First-principles data

* tetragonal ordered Ba0.8Sr0.2O (space group I4/m, no. 87): PBE0 εs 52
* monoclinic Ga4SnSe7 (space group Pc, no. 7): r2SCAN+rVV10 net magnetic moment μ 0.0 μ_B/atom